Calculated properties

compound & system & functional & remark & co-adsorption energy of both molecules before reaction (negative if bound) [eV] & reaction energy (from the separated reactants to the separated products) [eV] & reaction energy (from the separated reactants to the adsorbed products, before desorption) [eV] & desorption energy of the gaseous product [eV] \\
\hline
amorphous SiO2 surface with a coverage of 4.1 OH/nm² & etch step (*O)2SiF2 + HF(g) + iPrOH(g) → (*O)SiF3 + *OH + CH3(CH(CH3)(OH))(g) (HF breaking the Si-O back bond, with iPrOH as the proton's relay; once the site has reacted with 1 HF), at the Si that starts bonded to F at 1.57, F at 1.58, O at 1.60 and O at 1.61 Å, whose 1.61 Å bond breaks, 1.45 nm² cell & r2SCAN+rVV10 & not checked against measurements; one patch of a glass that a learned potential made; one site of one small amorphous model; the surface is metastable, as it has a lower form & -1.59 & -0.66 & -1.36 & 0.70 \\